First-principles data

monoclinic Se2 Te2 V3 [C2/m] | HSE06 | calculated band gap: 0.34 eV
monoclinic Al16 B6 O37 Si2 [C2/m] | r2SCAN | energy above hull: 0.0 meV/atom | cohesive energy: 6.55 eV/atom | density: 3.07 g/cm³
RbLiCuF6 [Imma] | HSE06 | calculated band gap: 0.51 eV
monoclinic As1 P3 Sn2 Zn2 [C2] | r2SCAN shifted to the HSE06 gap | refractive index at long wavelengths: 3.23 | electronic permittivity: 10.4 | refractive index at 589 nm: 3.80 | birefringence at long wavelengths: 0.039 | birefringence at 589 nm: 0.083 | onset of direct absorption at 1 per μm: 1.47 eV